DFT results

Calculations on an O atom (bonded to 3 In and 1 Ga; to 2 In and 1 Ga without the defect; 3.89 Å from the defect) at an O vacancy (charge +2; the missing O was bonded to 3 In and 1 Zn; nearest metals In at 2.3 Å, In at 2.3 Å, Zn at 2.5 Å, In at 2.5 Å and Ga at 3.4 Å) in a-InGaZnO (In:Ga:Zn = 3:2:1) with LAK on r2SCAN geometries (remark: such values missed their lab check; a learned potential made the glass; includes a lasting rearrangement of the glass) yield a ¹⁷O NMR quadrupolar coupling parameter C_Q of 2.87 MHz.

With rev-vdW-DF2, we obtain for the reaction Pt(CH2CHCH2)2* → Pt(CH2CHCH2)(CH2CHCH)* + H* on Si-terminated PtSi(011) (axes b < a < c) precovered with 3.8 N(CH3)2 per nm² (periodic surface cell of 1.58 square nanometres) (remark: this method missed its lab check on clean surfaces' barriers; it binds differently on the clean surface) a transition-state energy relative to that on the clean surface, both referenced to the gas phase of 2.53 eV.

With optB88-vdW//rev-vdW-DF2, we obtain for CNH* → NH* + C* on Pt(111) (remark: not checked against measurements) a reaction energy for separately adsorbed reactants and products of 0.18 eV.

With PBEsol ΔSCF on r2SCAN geometries, we obtain for the (Ta(Hf) + O(i)) complex in ZrHfO4 in Pc (polar orthorhombic phase, Hf and Zr in alternate (001) planes, charge -1, atom: O with 1 Ta at 2.04 Å, 2 Zr at 2.10 to 2.12 Å and 5 O at 2.29 to 2.52 Å, part of the defect) (remark: such values missed their lab check) an O 1s core-level binding energy shift relative to the average over O sites in the perfect crystal of -0.64 eV.

With HSE06 on r2SCAN geometries, we obtain for an O atom (bonded to 1 In, 1 Ga and 1 Zn; 2.67 Å from the defect) at an O vacancy holding two H (charge +2; as one H on metal and a hydroxyl; the missing O was bonded to 2 Ga and 1 Zn; nearest metals Ga at 1.7 Å, Zn at 2.1 Å, Ga at 2.9 Å, Ga at 3.1 Å and Zn at 3.3 Å) in a-InGaZnO (In:Ga:Zn = 1:2:1) (remark: such values missed their lab check; a learned potential made the glass; includes a lasting rearrangement of the glass) a ¹⁷O NMR quadrupolar coupling parameter C_Q of 5.88 MHz.

With HSE06, we obtain for the (P(Si) + V(Si)) complex in alpha-quartz SiO2 in P3221 (ground-state configuration in each charge state) (remark: depends on the cell's size; the supercell may bias an open shell's anisotropy; not checked against measurements) a CTL (+1/0) referenced to the valence band edge, cell volume changed hydrostatically by -1.5% of 2.607 eV, a CTL (+1/0) referenced to the valence band edge, cell volume changed hydrostatically by +1.5% of 2.521 eV, a (+1/0) charge transition level above the VBM at -2% biaxial strain in the (001) plane of 2.591 eV, a Fermi level above EV at which the stable charge state changes between +1 and 0, for the lowest-energy defect orientation at -1% strain under uniaxial stress along [100] of 2.574 eV and a Fermi level above EV at which the stable charge state changes between +1 and 0, for the lowest-energy defect orientation at +1% strain under uniaxial stress along [100] of 2.574 eV.

With r2SCAN, we obtain for N on S's site next to a vacancy of S in zinc-blende ZnS in F-43m (in the lowest form on its migration path) (remark: not checked against measurements) an algebraically smallest eigenvalue of Pij, the elastic dipole tensor, in the +1 charge state with EF at the valence-band edge (positive if the crystal expands) of -1.6 eV, a middle of the three eigenvalues of the elastic dipole P, charge state q = +1, Fermi level pinned at the VBM, P > 0 for expansion of -1.6 eV and an elastic dipole tensor, max. principal value (q = +1, EF at VBM, > 0 for expansion) of 0.8 eV.

Calculations on the (Ca(Ga) + Fe(Ga)) complex in monoclinic Ga2O3 (ground-state configuration in each charge state) with r2SCAN (remark: the supercell may bias an open shell's anisotropy; not checked against measurements) yield an algebraically smallest eigenvalue of Pij, the elastic dipole tensor, in the -1 charge state with EF at the valence-band edge (positive if the crystal expands) of 15.1 eV, a middle of the three eigenvalues of the elastic dipole P, charge state q = -1, Fermi level pinned at the VBM, P > 0 for expansion of 16.3 eV and an elastic dipole tensor, max. principal value (q = -1, EF at VBM, > 0 for expansion) of 18.3 eV.

With r2SCAN, we obtain for Mg on Sc's site in cubic Sc2O3 in Ia-3 (on the Sc site with 6 O neighbours at a mean 2.12 Å, net spin 2 μB at charge +1 and 1 μB at charge 0) (remark: the same atoms are lower as another defect; one charge would lose its carrier to a band; from an extrapolated curve; such barriers missed their lab check, and real ones can be far lower) a hole capture barrier Eb (classical, CCD, initial charge state q = 0) of 0.12 eV and an activation barrier for capture of a hole at charge 0, Marcus model of 0.15 eV.

With r2SCAN+rVV10, we obtain for the reaction O-H* + Al2Cl6 → O-Al2Cl5* + HCl (first ligand exchange) on hydroxylated α-Al2O3(0001), with 15.3 bridging OH per nm² (1.37 nm² cell) a ΔZPE (adsorbed reactants → transition state) of -0.14 eV and a zero-point energy of the transition state relative to that of the isolated reactants of -0.09 eV.

With HSE06, we obtain for Bi(B) in cubic BAs (μ_tot(q = +2) = 0 μB, μ_tot(q = +1) = 1 μB) a configuration-coordinate difference ΔQ between the q = +2 and q = +1 equilibrium geometries of 0.79 amu^½ Å and a peak atomic displacement for the +2/+1 charge-state pair of 0.04 Å.

Calculations on C_O with added H near the a-HfO2/a-InGa3Zn2O8 interface (0.1 Å into the a-HfO2 from interface 1) with HSE06 (remark: one site in one model; shallow levels aren't counted; the passivant doesn't stay bonded at the defect; includes a wider rearrangement of the stack) yield a stable charge state across the a-InGa3Zn2O8 band gap of 7 e.